Sc2Rh6B [Fm-3m] | PBE | E_form -0.8 eV/atom
RbMnClF4 [P4/mmm] | r2SCAN+U | E_form -2.4 eV/atom
K2GeBr6 [Fm-3m] | HSE06+D3 | E_form -1.2 eV/atom
Sc2ClF5 [Pm] | r2SCAN+rVV10 | E_form -3.9 eV/atom
RbTiMo2O8 [P-3m1] | r2SCAN | E_form -2.4 eV/atom
GdCo2In [Pmma] | r2SCAN | E_form -0.3 eV/atom
Pb6As2S11 [P-3] | r2SCAN+rVV10 | E_form -0.3 eV/atom
Rb2KIrO6 [Fm-3m] | r2SCAN | E_form -1.1 eV/atom
Er2Mg3Sb4 [P-3m1] | r2SCAN | E_form -0.8 eV/atom
Li3N-type sodium nitride | r2SCAN | E_form 0.2 eV/atom
Ti2FeRh [Fm-3m] | r2SCAN | E_form -0.5 eV/atom
MnZnP [P4/nmm] | r2SCAN+rVV10 | E_form -0.3 eV/atom